DFT results

DFT-r2SCAN run on a-InGaZnO₄ obtained at a quenching rate of 270 K ps⁻¹, O atom (bonded to 2 Ga and 1 Zn; 2.74 Å from the defect) at an O vacancy holding one H (charge -1; as H on metal; the missing O was bonded to 1 In, 1 Ga and 1 Zn; nearest metals Zn at 1.5 Å, Ga at 2.0 Å, In at 2.8 Å, In at 3.2 Å and Ga at 3.3 Å) (remark: such values missed their lab check; a learned potential made the glass; it may ionize in a larger cell; metals trap two of the electrons, and in HSE06 such forms are almost never as stable as charge +1) finished: ¹⁷O quadrupolar coupling constant C_Q = 5.92 MHz, asymmetry ηQ of the quadrupole coupling tensor = 0.66